hexagonal ScTi5 (#189) by OFR2 => atomic volume 18.0 Å^3/atom
orthorhombic PbPdPt2O6 (#65) by optB88-vdW => atomic volume 12.8 Å^3/atom
Zr2Ge (I4/mcm) by PET-OMat-S (machine-learned potential) => atomic volume 20.1 Å^3/atom
orthorhombic Li2PbSe3 (#44) by B3LYP => atomic volume 27.8 Å^3/atom